First-principles data

Cs2 Np2 S5 in Cmce, #64 by r2SCAN+rVV10 => magnetization 0.28 T
Cl6 Na1 Rb2 Zr1 in Fm-3m, #225 by r2SCAN+rVV10 => magnetization 0.042 T
K1 Mn1 S3 Th1 in Cmcm, #63 by r2SCAN+rVV10 => magnetization 0.31 T, electron spin polarisation at εF -100 %
Ca5 Fe1 Mn7 O24 Sr3 in Cm, #8 by r2SCAN+U => magnetization 0.19 T, electron spin polarisation at εF 68 %
Br6 Cs2 K1 Pu1 in Fm-3m, #225 by r2SCAN+rVV10 => magnetization 0.14 T
Cu1 Hf1 Mn1 Se4 in Imma, #74 by DFT (r2SCAN) => magnetization 0.30 T, electron spin polarisation at εF 96 %
Ni1 Pd1 Rh1 Ti1 in Pmmm, #47 by DFT (r2SCAN) => magnetization 0.14 T, electron spin polarisation at εF -61 %
Cl6 Pu1 Sb1 in R-3, #148 by r2SCAN+rVV10 => magnetization 0.26 T
Ag1 Nb4 P2 S20 in C2/c, #15 by r2SCAN+rVV10 => magnetization 0.019 T, electron spin polarisation at εF -99 %
Mn1 Sb3 in Pnma, #62 by DFT (r2SCAN) => magnetization 0.39 T, electron spin polarisation at εF 22 %
Cl7 Cr2 Cs2 Rb1 in I4/mmm, #139 by r2SCAN+U+rVV10 => magnetization 0.28 T, electron spin polarisation at εF 100 %
Mo1 Se4 Te2 V2 in P3m1, #156 by r2SCAN+rVV10 => magnetization 0.00 T, electron spin polarisation at εF -3 %